At the EAM (force field) level, AgCuAl₂ (space group P2/m, No. 10) (remark: doubtful: it relaxed to a cell whose proportions differ from the given one's by over 8%) shows a min. optical phonon freq. at Γ (imag. as negative) of 91.63 1/cm.
At the revPBE level, fluorite-type CoSi₂ shows a min. optical phonon freq. at Γ (imag. as negative) of 320.4 1/cm.